DFT results

Ti6ZnSb (Pm-3) by r2SCAN+rVV10 (remark: the magnetic order is undecided) -> net spin moment 0.14 Bohr magnetons per atom
Ac2Si2Se7 (P21/c) by r2SCAN -> V/N 30.3 Å³/atom